First-principles data

Within r2SCAN+U, NiHfO3 (No. 161) is found to have a density of 8.43 g/cm³. Sc2Pt3Si2 (No. 55) was studied in r2SCAN meta-GGA, where its density equals 10.82 g/cm³, its energy above competing phases equals -35 meV/atom, its cohesive energy equals 6.19 eV/atom and its states at Fermi level equals 0.17 per eV per atom. Within r2SCAN meta-GGA, BaLa5Ga3 (No. 38) is found to have a density of 5.98 g/cm³, an energy above competing phases of 46 meV/atom, a cohesive energy of 3.81 eV/atom and a states at Fermi level of 0.48 per eV per atom. Within r2SCAN+rVV10, Bi2MnSnS6 (No. 14) is found to have a density of 5.67 g/cm³, an energy above competing phases of 20 meV/atom and a cohesive energy of 3.63 eV/atom. Sr2Lu2O5 (No. 36) was studied in r2SCAN meta-GGA, where its calculated least direct gap equals 3.66 eV. Sc2TiAl (No. 123) was studied in r2SCAN meta-GGA, where its volume equals 20 Å³/atom. Within r2SCAN meta-GGA, SrGaO (No. 12) is found to have a density of 4.82 g/cm³, an energy above competing phases of 102 meV/atom, a cohesive energy of 4.39 eV/atom and a states at Fermi level of 0.14 per eV per atom. Mg5SiP2 (No. 12) was studied in r2SCAN+rVV10, where its energy of formation equals -0.5 eV/atom.